crystal  method  remark  reaction energy (each species adsorbed separately) [eV]
surface reaction RuO(CH$_{2}$CHCHCH$_{2}$)_ads → Ru(CH$_{2}$CHCHCH$_{2}$)_ads + O_ads on single-crystal Ru(10-11)  rev-vdW-DF2  this method puts whole depositions too far uphill  -0.24